First-principles data

LAK ΔSCF on r2SCAN geometries predicts that an added Al atom (bonded to 4 O at 1.74 to 1.81 Å; 2.9 Å into the amorphous HfO2 from the electrode's outer plane) at Al on Hf's site (2.9 Å into the amorphous HfO2 from the electrode's outer plane) in a stack of Ti3AlC(001)/a-HfO2/Ti3AlC(001) MIM structure (remark: atoms' shifts narrowly missed their lab check; one small model of the interface; includes a wider rearrangement of the stack; the stack's own moments are left out) has an Al 2p XPS peak position in binding energy (EF = 0, calibrated to one measured peak) of 75.64 eV. transition-state theory on r2SCAN+rVV10 predicts that the reaction Si-O + H2S → Si-SH + H-O of one molecule with one Si-O bond in amorphous SiO2 network averaging 1/6 OH group per Si atom (model stoichiometry Si36O75H6) (at one 1.61 Å bond picked for a low transition state, with the attacked Si bonded to 4 O, and the leaving O to 2 Si at an angle of 140° to the bond) (remark: not checked against measurements; the glass is a bond-switching model; the highest of 2 saddles; rough, as the saddle's unstable mode wasn't resolved; no tunnelling or back reaction) has a log10(A/s⁻¹) at 25 °C (ZPE term included in A) of 10.0, a log10 rate coefficient (s⁻¹, molecule already at the bond, 400 °C) of -1.4, a log10 of the reaction rate per bond in s⁻¹ at 400 °C, in equilibrium with the gas at 1 bar of -4.2, a log10(A/s⁻¹) at 400 °C (ZPE term included in A) of 10.4, a log10 rate coefficient (s⁻¹, molecule already at the bond, 900 °C) of 3.8 and a log10 of the reaction rate per bond in s⁻¹ at 900 °C, in equilibrium with the gas at 1 bar of -0.2.